DFT results

When monoclinic BiSb3SeTe5 (space group #6) is calculated with HSE06+D3, the calculated band gap is 0.4 eV. We ran DFT (LDA) on rhombohedral Sc2SiTe(10-10) surface (space group #166) (3.4 Å thick) and found that its calculated band gap is 0.0 eV. When a slab model of the (100) surface of calcium aluminum fluoride (Ca2AlF8) (film thickness ~13 Å, plane indexed on the ordered lattice, Sr replacing the outermost Ca atoms) is calculated with hybrid DFT (HSE06), the calculated band gap is 0.0 eV. When the (110) surface of Tl4ZrTe4 (space group C2/m) (4.0 Å film) is calculated with hybrid DFT (HSE06), the calculated band gap is 1.2 eV. We ran vdW-DF3-opt2 on Cu2HgGeSe2Te2 (space group Fmm2) and found that its calculated band gap is 0.0 eV. We ran PBEsol+DMFT on Ba4CuAgO8 (space group Cmmm) and found that its calculated band gap is 0.0 eV. We ran r2SCAN+D3(BJ) on Te4Bi3AsCl4 (space group Cm) and found that its calculated band gap is 1.0 eV. We ran DFT-PBEsol on monoclinic gadolinium bismuth oxide (GdBiO4) (space group #14) and found that its calculated band gap is 0.7 eV. We ran BEEF-vdW on tetragonal intermetallic Hf2NbGa(110) surface (space group #123) (9.7 Å thick) and found that its calculated band gap is 0.0 eV. When a 2D sheet of monoclinic VPt3S4Se4 (space group #6) (1L nanosheet) is calculated with r2SCAN+D3(BJ), the calculated band gap is 0.4 eV. We ran HISS on the (11-20) surface of Mg2CdZnTe4 (space group R3m) (9.0 Å film) and found that its calculated band gap is 3.2 eV. When the (010) surface of GeSiO4 (space group Cmmm) (6.1 Å film) is calculated with GW (G0W0@r2SCAN), the calculated band gap is 6.1 eV. We ran MS-B86bl on monoclinic Zr3SOSe3Te (space group #8) and found that its calculated band gap is 0.0 eV. When rhombohedral ordered Mg0.2Cd0.8Te(11-20) surface (space group #160) (4.6 Å thick) is calculated with DFT (r2SCAN), the calculated band gap is 2.6 eV. We ran HSE12 on monoclinic intermetallic Pt5Ag6(100) surface (space group #12) (9.1 Å thick) and found that its calculated band gap is 0.0 eV. We ran hybrid DFT (HSE06) on Sc8P4SeS3 (space group Fmm2) and found that its calculated band gap is 0.0 eV. When the (100) surface of CsRbBi2S4 (space group C2) (7.8 Å film) is calculated with mBEEF, the calculated band gap is 2.1 eV. When tetragonal intermetallic Mn3Ni2(001) surface (space group #123) (7.6 Å thick) is calculated with HSEsol, the calculated band gap is 0.0 eV. We ran hybrid DFT (HSE06) on MgAg3Ga3 (space group R-3) and found that its calculated band gap is 0.0 eV. We ran HISS on the (110) surface of MgTaRuIr (space group F-43m) (15.4 Å film) and found that its calculated band gap is 0.0 eV. We ran HSEsol on orthorhombic ordered AgCl0.5Br0.5(010) surface (space group #42) (17.7 Å thick) and found that its calculated band gap is 2.9 eV. When hexagonal intermetallic Ir3Co(11-20) surface (space group #187) (4.0 Å thick) is calculated with hybrid DFT (HSE06), the calculated band gap is 0.0 eV. When a (11-20)-oriented surface of rhombohedral mercury zinc sulfide (HgZn2S3) (space group #160) (7.8 Å thick) is calculated with hybrid DFT (HSE06), the calculated band gap is 2.7 eV. We ran r2SCAN+D3(BJ) on tetragonal yttrium zirconium arsenide (YZrAs) (space group #139) and found that its calculated band gap is 0.0 eV.